Calculated properties

[ωB97M-V//r2SCAN+rVV10] silanol-terminated SiO2(101) in the α-cristobalite structure, αOH = 4.9 OH/nm² (single silanols only), reaction O-Co(C5H5)* + H2S → O-Co(SH)* + CpH (co-reactant's ligand exchange; following O-H* + CoCp2 → O-Co(C5H5)* + CpH; the grafted Co is bonded to one O and one OH of the surface), 1.63 nm² slab cell (remark: r2SCAN+rVV10 missed its lab check on barriers; a higher saddle may lie on the way; a spin crossing wasn't calculated; the reference surface isn't in its lowest form): Ea from the adsorbed state = 1.16 eV, reverse barrier from the adsorbed products = 0.70 eV, overall barrier height, largest energy difference between any state and a later, higher one, counting desorption = 1.16 eV